Simulation summary

According to r²SCAN, AgCu<sub>2</sub>SbSe<sub>4</sub> (space group I-42m) has a B/G of 3.14, a v<sub>l</sub> of 3.81 km/s, a shear wave velocity of 1.80 km/s, a Debye sound velocity v<sub>D</sub> of 2.03 km/s, a Debye temperature of 209 K and a κ<sub>min</sub> of 0.49 W m-1 K-1.

According to r²SCAN, Mg2Ga2Al (space group P4/mbm) has a Ga 4s orbital occupancy per atom of 1.3, a DOS-weighted average of E − E<sub>F</sub> over occupied Ga 4s states of -6.56 eV, a Ga 4p orbital occupancy per atom of 2.8, a DOS-weighted average of E − E<sub>F</sub> over occupied Ga 4p states of -3.23 eV, an Al 3p orbital occupancy per atom of 2.5 and a DOS-weighted average of E − E<sub>F</sub> over occupied Al 3p states of -3.54 eV.